Computed values

Task: estimate the rev-vdW-DF2 result for a two-dimensional crystal of orthorhombic CrOBr (Pmmn, No. 59) (1-layer).
Answer: ionization potential 5.41 eV

Task: estimate the LDA result for BiSbTe3 (R3m) (remark: doubtful: the gap is so narrow that the bands may be crossed or inverted).
Answer: calculated band gap 0.04 eV

Q: What does PBEsol give for the (100) surface of Hf4CN2 (I-4m2) (9.0 Å film)?
A: The surface energy is 1.76 J/m2.

Task: estimate the r2SCAN result for the monoclinic TaNbAl₆(0 1 0) surface (C2/m, No. 12) (7.7 Å thin film).
Answer: density of states within about 0.2 eV of the Fermi level 0.521 states/eV per atom